Crystal	Space group	Method	B0 [GPa]
NbCu2	I4/mmm	SevenNet-0 (machine-learned potential)	115
NaLuRuH₆	F4̄3m, No. 216	PBEsol	75
ZrRuRh₂B	P4/mmm, No. 123	MACE-MPA-0 (machine-learned potential)	230
In₂BiSbS₂	Cm, No. 8	HSE06+D3(BJ)	20
SnBiF₅	C2/c, No. 15	PBEsol	24
Sc₂NiAl₈	P4/mmm, No. 123	HSE06	99
ZrTa5Pt2	P-4m2	PBEsol	227
Ba₄AsBr₄Cl	Immm, No. 71	PET-OMat-S (machine-learned potential)	18
Cu₂InGaTe₄	I4̄2m, No. 121	PET-OMat-S (machine-learned potential)	45
Ti4IrAg	P4/mmm	PBEsol	152
CdHgZn₂Te₄	Amm2, No. 38	PET-OMat-S (machine-learned potential)	38
TiCu₂	P6/mmm, No. 191	MACE-MPA-0 (machine-learned potential)	147
BaRh3Sn2	P6/mmm	PBEsol	118
SrPtZn2Ga	Imm2	PBEsol	73
SrGaAlS₄	P4/nbm, No. 125	PET-OMat-S (machine-learned potential)	34
NaB2NbO6	R-3	N12	58
YPdAs	P6₃mc, No. 186	MACE-MPA-0 (machine-learned potential)	104
SbB₃N₄	P4̄m2, No. 115	GFN1-xTB (tight binding)	281
CaZn2In	P4/mmm	vdW-DF-cx	51
Mg₄RhPd	P4/mmm, No. 123	PET-OMAD-S (machine-learned potential)	66
Pd7Zn	I4/mmm	HSE06	168
Zn4Se3Te	P3m1	PET-MAD-S 1.6 (machine-learned potential)	56
ScAl₄Sb₄P	I4̄, No. 82	PBEsol	55
HfPd2Cu	I4/mmm	PBEsol	187